With r²SCAN, we obtain for dilute-limit Al incorporation in NbP (niobium phosphide) in I4_1md, no. 109 (remark: it replaces Nb) a heat of solution at saturation of 2.30 eV and a change of volume of 0.4 Å³ per solute atom.
With r²SCAN, we obtain for dilute-limit P incorporation in η2-CuAl in C2/m, no. 12 (remark: it replaces Al) a heat of solution at saturation of 2.11 eV and a change of volume of -1.2 Å³ per solute atom.
With r²SCAN, we obtain for dilute-limit Mo incorporation in Ta-W compound TaW in Fd-3m, no. 227 (remark: it replaces Ta) a heat of solution at saturation of 0.12 eV and a change of volume of -2.3 Å³ per solute atom.
With r²SCAN, we obtain for dilute-limit Co incorporation in Ti3SiC2 in P6_3/mmc, no. 194 (remark: it replaces Si) a heat of solution at saturation of 1.39 eV, a change of volume of 1.6 Å³ per solute atom and a solute moment of 1.6 μB.